{"formula": "Sc2FeRuIn2", "sg": "Amm2, orthorhombic", "xc": "MACE-MPA-0 (machine-learned potential)", "shear modulus (Hill average) [GPa]": 48.46, "Young's modulus (Hill average) [GPa]": 124.6, "Poisson's ratio (Hill average)": 0.286, "longitudinal speed of sound in a polycrystal [km/s]": 4.731, "transverse speed of sound in a polycrystal [km/s]": 2.590, "elastic Debye temperature [K]": 326.6}
{"formula": "Sn3Ge3Si2", "sg": "Pmm2, orthorhombic", "xc": "DFT (PBEsol)", "shear modulus (Hill average) [GPa]": 33.33, "Young's modulus (Hill average) [GPa]": 84.03, "Poisson's ratio (Hill average)": 0.261, "Vickers hardness (empirical estimate) [GPa]": 5.032, "longitudinal speed of sound in a polycrystal [km/s]": 4.548, "transverse speed of sound in a polycrystal [km/s]": 2.588}
{"formula": "SrCa5Te6", "sg": "C2/m, monoclinic", "xc": "MACE-MPA-0 (machine-learned potential)", "shear modulus (Hill average) [GPa]": 23.43, "Young's modulus (Hill average) [GPa]": 57.12, "Poisson's ratio (Hill average)": 0.219, "longitudinal speed of sound in a polycrystal [km/s]": 3.876, "transverse speed of sound in a polycrystal [km/s]": 2.325, "elastic Debye temperature [K]": 237.2}
{"formula": "CsMg2Cd2As3", "sg": "Pmmm, orthorhombic", "xc": "PET-OMAD-S+D3(BJ) (machine-learned potential)", "shear modulus (Hill average) [GPa]": 22.67, "Young's modulus (Hill average) [GPa]": 55.65, "Poisson's ratio (Hill average)": 0.227, "longitudinal speed of sound in a polycrystal [km/s]": 3.480, "transverse speed of sound in a polycrystal [km/s]": 2.068, "elastic Debye temperature [K]": 234.1}
{"formula": "KAgZrF6", "sg": "P312, trigonal", "xc": "PET-MAD-S 1.6 (machine-learned potential)", "shear modulus (Hill average) [GPa]": 7.89, "Young's modulus (Hill average) [GPa]": 21.27, "elastic constant C11 [GPa]": 48.53, "elastic constant C12 [GPa]": 35.31, "elastic constant C13 [GPa]": 19.20, "elastic constant C33 [GPa]": 17.50}
{"formula": "Ta3Ir", "sg": "Pm-3n, cubic", "xc": "PET-OMAD-S (machine-learned potential)", "shear modulus (Hill average) [GPa]": 116.2, "Young's modulus (Hill average) [GPa]": 299.6, "elastic constant C11 [GPa]": 451.0, "elastic constant C12 [GPa]": 129.7, "elastic constant C44 [GPa]": 93.37, "Poisson's ratio (Hill average)": 0.289}
{"formula": "Sn5SSe3Te", "sg": "R3m", "xc": "PET-OMat-S (machine-learned potential)", "shear modulus (Hill average) [GPa]": 12.63, "Young's modulus (Hill average) [GPa]": 33.34, "elastic constant C11 [GPa]": 65.71, "elastic constant C12 [GPa]": 21.30, "elastic constant C13 [GPa]": 24.21, "elastic constant C33 [GPa]": 29.51}
{"formula": "Ga6P3As2Sb", "sg": "P-4m2, tetragonal", "xc": "PET-MAD-S 1.6 (machine-learned potential)", "shear modulus (Hill average) [GPa]": 41.90, "Young's modulus (Hill average) [GPa]": 103.9, "elastic constant C11 [GPa]": 129.0, "elastic constant C12 [GPa]": 23.51, "elastic constant C13 [GPa]": 47.25, "elastic constant C33 [GPa]": 105.9}
{"formula": "TaTiMo2P4", "sg": "Pmm2, orthorhombic", "xc": "PET-OMAD-S (machine-learned potential)", "shear modulus (Hill average) [GPa]": 117.8, "Young's modulus (Hill average) [GPa]": 293.4, "Poisson's ratio (Hill average)": 0.246, "longitudinal speed of sound in a polycrystal [km/s]": 6.712, "transverse speed of sound in a polycrystal [km/s]": 3.897, "elastic Debye temperature [K]": 527.0}
{"formula": "MgLaPd2", "sg": "R-3m", "xc": "MACE-MPA-0 (machine-learned potential)", "shear modulus (Hill average) [GPa]": 27.12, "Young's modulus (Hill average) [GPa]": 71.96, "elastic constant C11 [GPa]": 107.1, "elastic constant C12 [GPa]": 46.76, "elastic constant C13 [GPa]": 54.73, "elastic constant C33 [GPa]": 95.88}
{"formula": "TiCoPtAl", "sg": "I-4m2", "xc": "EAM (force field)", "remark": "doubtful: it relaxed to a cell whose proportions differ from the given one's by over 8%", "shear modulus (Hill average) [GPa]": 52.93, "Young's modulus (Hill average) [GPa]": 144.3, "elastic constant C11 [GPa]": 215.7, "elastic constant C12 [GPa]": 154.6, "elastic constant C13 [GPa]": 156.7, "elastic constant C33 [GPa]": 218.5}
{"formula": "Ga2SnSiSe2", "sg": "R3m, rhombohedral", "xc": "rVV10", "shear modulus (Hill average) [GPa]": 17.92, "Young's modulus (Hill average) [GPa]": 46.00, "elastic constant C11 [GPa]": 79.83, "elastic constant C12 [GPa]": 26.88, "elastic constant C13 [GPa]": 17.48, "elastic constant C33 [GPa]": 47.90}
{"formula": "TaTi2AlB8", "sg": "P6/mmm, hexagonal", "xc": "PET-OMAD-S (machine-learned potential)", "shear modulus (Hill average) [GPa]": 161.4, "Young's modulus (Hill average) [GPa]": 395.1, "elastic constant C11 [GPa]": 600.1, "elastic constant C12 [GPa]": 64.97, "elastic constant C13 [GPa]": 106.8, "elastic constant C33 [GPa]": 412.0}
{"formula": "Al3NP2", "sg": "Imm2, orthorhombic", "xc": "DFT (PBEsol)", "shear modulus (Hill average) [GPa]": 57.16, "Young's modulus (Hill average) [GPa]": 146.1, "Poisson's ratio (Hill average)": 0.278, "Vickers hardness (empirical estimate) [GPa]": 8.631, "longitudinal speed of sound in a polycrystal [km/s]": 8.390}
{"formula": "ilmenite-type MgGeO3", "xc": "DFT (PBEsol)", "shear modulus (Hill average) [GPa]": 99.76, "Young's modulus (Hill average) [GPa]": 252.1, "elastic constant C11 [GPa]": 357.0, "elastic constant C12 [GPa]": 138.1, "elastic constant C13 [GPa]": 84.34, "elastic constant C33 [GPa]": 291.7}
{"formula": "Zn5Cu4", "sg": "I4/mmm, tetragonal", "xc": "MACE-MPA-0 (machine-learned potential)", "shear modulus (Hill average) [GPa]": 31.77, "Young's modulus (Hill average) [GPa]": 86.23, "elastic constant C11 [GPa]": 159.0, "elastic constant C12 [GPa]": 52.75, "elastic constant C13 [GPa]": 95.18, "elastic constant C33 [GPa]": 105.0}